{"formula": "cubic MgCuAgAl", "sg": "F-43m, no. 216", "xc": "DFT (r2SCAN)", "N(E_F) [per eV per atom]": 0.20}
{"formula": "cubic Ru2VGe", "sg": "Fm-3m, no. 225", "xc": "DFT (r2SCAN)", "N(E_F) [per eV per atom]": 0.65}
{"formula": "orthorhombic PaCoAu", "sg": "Cmcm, no. 63", "xc": "DFT (r2SCAN)", "N(E_F) [per eV per atom]": 0.72}
{"formula": "orthorhombic La5Sn2Si", "sg": "Pbam, no. 55", "xc": "DFT (r2SCAN)", "N(E_F) [per eV per atom]": 0.54}
{"formula": "monoclinic Ca5Y", "sg": "P2/m, no. 10", "xc": "DFT (r2SCAN)", "N(E_F) [per eV per atom]": 0.86}
{"formula": "cubic ScFe4Zn", "sg": "F-43m, no. 216", "xc": "DFT (r2SCAN)", "N(E_F) [per eV per atom]": 0.46}
{"formula": "La5In2", "sg": "C2/c", "xc": "DFT (r2SCAN)", "N(E_F) [per eV per atom]": 1.04}
{"formula": "tetragonal FeNi2Cu", "sg": "P4/mmm, no. 123", "xc": "DFT (r2SCAN)", "N(E_F) [per eV per atom]": 0.60}
{"formula": "orthorhombic ScBC", "sg": "Immm, no. 71", "xc": "DFT (r2SCAN)", "N(E_F) [per eV per atom]": 0.11}
{"formula": "orthorhombic GdNi2SiH", "sg": "Cmcm, no. 63", "xc": "DFT (r2SCAN)", "N(E_F) [per eV per atom]": 0.31}
{"formula": "orthorhombic MgGa2", "sg": "Cmmm, no. 65", "xc": "DFT (r2SCAN)", "N(E_F) [per eV per atom]": 0.33}
{"formula": "Ag8AlSn2", "sg": "P-1", "xc": "DFT (r2SCAN)", "N(E_F) [per eV per atom]": 0.26}